First-principles data

A cadmium atom occupying a gallium lattice site neighboring a manganese atom occupying a gallium lattice site in hexagonal GaN (charge +1, spin 1, about Cs symmetry, nucleus: Mn with 4 N at 1.74 to 1.83 Å, part of the defect and with the most spin) was studied in r2SCAN on HSE06 geometries (remark: transition-metal guests' couplings missed their lab check; the orbital term is left out, and may be large), where its A_iso(⁵⁵Mn) equals -56.7 MHz and its A_aniso(⁵⁵Mn) (A∥ = A_iso + 2A_aniso) equals -13.2 MHz.